Compound; Space group; Method; Result
TlSrFe2Br8; P1; r2SCAN+U+rVV10; "mh* at 5° from [1−10] 5.7 mₑ; mh* at 7° from [110] 20 mₑ"
ZnZr2F11; C2/c; r²SCAN; "hole band mass in a direction inclined at 6° to [100] 6.7 mₑ; hole effective mass along b 18 mₑ; valence-band hole effective mass at an angle of 6° to the reciprocal axis c* 43 mₑ"
ordered Ac2Se0.5S2.5; Immm; r2SCAN+rVV10; "hole mass parallel to the c-axis 0.67 mₑ; a-axis hole mass mh,a 3.3 mₑ; hole effective mass along b 13 mₑ"
Ba2Ca2BiSbSe; I4mm; r2SCAN+rVV10; "valence-band hole effective mass within the ab plane 0.98 mₑ; hole mass parallel to the c-axis 0.29 mₑ"
CoV5O12; P1; r2SCAN+U; "mh* at 8° from [011] 1.8 mₑ; m*h (∥ [01−1]) 2.4 mₑ; hole effective mass at 8° from the normal to the bc plane 10 mₑ"
C9H6Br3N; P-1; r2SCAN+rVV10; "mh* at 5° from [10−1] 3.0 mₑ; mh* at 15° from [110] 4.0 mₑ; mh* at 17° from [1−11] 11 mₑ"
Cu2MnGeTe2S2; Fmm2; r²SCAN; "a-axis hole mass mh,a 0.23 mₑ; hole effective mass along b 2.1 mₑ; hole mass parallel to the c-axis 2.5 mₑ"
CaZrO3; P4/mbm; r²SCAN; "valence-band hole effective mass within the ab plane 0.96 mₑ; hole mass parallel to the c-axis 5.6 mₑ"
C18H10Cl2N2; P2_1/c; r2SCAN+rVV10; "effective hole mass along the ab-plane normal 5.8 mₑ; hole effective mass along b 7.0 mₑ; a-axis hole mass mh,a 11 mₑ"
BaSrCl2F2; P4mm; r²SCAN; "valence-band hole effective mass within the ab plane 4.6 mₑ; hole mass parallel to the c-axis 2.8 mₑ"
LiBa4Mo2N7; P2/c; r²SCAN; "hole effective mass perpendicular to the bc plane 6.6 mₑ; hole effective mass along b 7.8 mₑ; hole mass parallel to the c-axis 15 mₑ"
C13H14BrNO4; C2; r2SCAN+rVV10; "hole effective mass along b 14 mₑ; hole mass parallel to the c-axis 18 mₑ"
Rb2Pd3S4; Fddd; r²SCAN; "hole effective mass along b 5.8 mₑ; a-axis hole mass mh,a 6.4 mₑ; hole mass parallel to the c-axis 24 mₑ"
Na2CuHgBr6; P1; r2SCAN+rVV10; "mh* at 11° from [011] 4.2 mₑ; mh* at 17° from [11−1] 13 mₑ; mh* at 15° from [1−11] 17 mₑ"
Ca5Ge3O11; P-1; r²SCAN; "hole effective mass at 36° from the normal to the bc plane 2.0 mₑ; effective hole mass along a direction 36 degrees from the crystallographic b axis 13 mₑ"
Nd4O4Se3; Amm2; r²SCAN; "a-axis hole mass mh,a 0.41 mₑ; hole effective mass along b 0.55 mₑ; hole mass parallel to the c-axis 3.6 mₑ"